DFT results

According to PBEsol0, Ge2TeS [No. 123] (remark: doubtful: it includes the strain energy of another functional's geometry) has a mixing energy relative to GeS and GeTe in the Fm-3m structure of 105.5 meV per atom. At the MACE-MPA-0 (machine-learned potential) level, Ge4TeS3 [No. 221] (remark: doubtful: the cell and its end members may not have kept one structure) shows a mixing energy relative to GeS and GeTe in the Fm-3m structure of 57.85 meV per atom. According to PBEsol0, Ge4Te3S [Pm-3m] (remark: doubtful: it includes the strain energy of another functional's geometry) has a mixing energy relative to GeS and GeTe in the Fm-3m structure of 69.82 meV per atom.